Calculated properties

LDA predicts that B2 P1 Sb1 (space group R3m) has a computed largest energy gap near the Fermi level of 0.333 eV and a computed ε(lowest unoccupied) − ε(highest occupied) of 0.333 eV.

GAM gives a neutral Zr-on-Ag antisite in ZrAgCu (space group P-6m2) (36-atom cell) a near-Fermi-level density of states (DOS, window half-width ≈ 0.4 eV) of 0.729 states/eV per atom.